First-principles data

[r2SCAN+rVV10] iridium adatom on rhodium (100) (remark: the program warned about an electronic state; functionals disagree on its spin): distance to the nearest Rh atom (at its lowest site) = 2.49 Å, height above the clean surface's outermost atom (at its lowest site) = 1.62 Å, Bader charge (at its lowest site) = -0.15 e, magnitude of its Hirshfeld spin moment (at its lowest site) = 1.17 μB